DFT results

P substituting for Ru at the coincidence interface of RuAl(110) with Ta-terminated WC-type TaN(0001), one solute atom per 1.51 nm², matched at 6:10 surface cells, rotated by 24.7°, TaN strained by 1.6% and -0.5% by PBEsol (remark: the same calculation in r2SCAN missed its lab check; an idealized interface, with no sites tried inside the TaN; a lower, rearranged form isn't counted; the conductor would break within itself first) => Δ(2γ_int) per solute atom in the Rice-Wang model, solute on the RuAl fracture surface (negative = embrittling) -1.10 eV
Cl substituting for Ni at the metastable form of the coincidence interface of Si-terminated NiSi2(111) with O-terminated α-quartz SiO2(0001), solute coverage 1 atom per 0.88 nm², 7:4 coincidence cell, 19.1° rotation, SiO₂ strained 2.4% and 2.4% by RPBE (remark: the same calculation in r2SCAN missed its lab check; an idealized interface, with no sites tried inside the SiO2; the partner has distorted; the clean interface may be only metastable; a lower, rearranged form isn't counted; the fracture surfaces are metastable; the conductor would break within itself first; the bare oxygen-rich face may have a lower form) => Δ(2γ_int) per solute atom in the Rice-Wang model, solute on the NiSi₂ fracture surface (negative = embrittling) -1.55 eV